DFT results

## BaPtIn2 (Cmcm), (041) surface
r2SCAN results
surface energy: 0.71 J/m²